Computed values

clean (110) face of NiAl versus amorphous Si3N4 carrying 4.3 NH2 and 4.3 NH groups per square nanometer, initial uptake of MoF6 with no inhibitor, under 10 Pa of precursor by transition-state theory on optB88-vdW//r²SCAN+rVV10 (no better than guessing on published processes) (remark: r2SCAN+rVV10 missed its lab check on sticking probabilities; first steps on ideal surfaces, not a film's selectivity; one patch of a glass that a learned potential made; the limits are for a further step that takes 1 s or no time; the slab has a lower form; this approach missed its lab check on selectivity; uptake on NiAl(110) may be too high) → lower bound on log₁₀(r_NiAl(110)/r_Si3N4) at 550 °C 1.4, upper limit of log10 of the uptake rate on NiAl(110) over that on Si3N4 at 550 °C 2.4